r2SCAN run on TaCs₂F₂Br₄ (space group C2/m, monoclinic), V(F)× center, 36-atom cell finished: density of states within about 0.4 eV of the Fermi level = 0.314 states/eV per atom
HSE06 run on In₄Ag₃CuTe₈ (space group R3m, rhombohedral) finished: density of states within about 0.4 eV of the Fermi level = 0.073 states/eV per atom
r2SCAN run on Sn₃InSe₄ (space group P4/mmm, tetragonal), Sn(Se)× center (next to 1 In and 5 Sn), 32-atom cell finished: density of states within about 0.4 eV of the Fermi level = 0.263 states/eV per atom
HSE06 run on CrMn₂GeS₆ (space group R3, rhombohedral), Geᵢ× center, 30-atom cell finished: density of states within about 0.4 eV of the Fermi level = 0.166 states/eV per atom, spin polarisation near the Fermi level = 33.15 %, net spin moment of the cell = 29.43 μB, largest spin moment on one atom = 3.939 μB
HSE06 run on La2RhPdGe4 (space group Pm) finished: density of states within about 0.4 eV of the Fermi level = 0.371 states/eV per atom
vdW-DF-cx run on PtK₄P₂ (space group R3̄m, rhombohedral) finished: density of states within about 0.4 eV of the Fermi level = 0.655 states/eV per atom
MS0 run on Cu₂AgNi (space group P4/mmm, tetragonal), Ni(Cu)× center, 32-atom cell finished: density of states within about 0.4 eV of the Fermi level = 0.762 states/eV per atom
WC run on Cu₉LaSr₂ (space group C2/m, monoclinic), Zn(Cu) center (site 3 of 3), 1 in 27 finished: density of states within about 0.4 eV of the Fermi level = 0.523 states/eV per atom
r2SCAN run on Ir₂CoMo₂Si₄ (space group Imm2, orthorhombic) finished: density of states within about 0.4 eV of the Fermi level = 0.496 states/eV per atom, energy of mixing from Mo2Co3Si4 and Mo2Ir3Si4 in the Imm2 structure = 24.24 meV/atom
optB86b-vdW run on HgSbAs (space group P3m1, trigonal), Bi(Sb) center, 1 in 9 (remark: doubtful) finished: density of states within about 0.4 eV of the Fermi level = 0.310 states/eV per atom
r²SCAN+SOC run on A15 SnMo₃ (space group Pm3̄n, cubic), Ti(Sn) center, 1 in 8 finished: density of states within about 0.4 eV of the Fermi level = 0.562 states/eV per atom
HSE06 run on Bi₆AuPd₃Sb₂ (space group R3̄, rhombohedral), Zn(Au) center, 1 in 4 finished: density of states within about 0.4 eV of the Fermi level = 0.381 states/eV per atom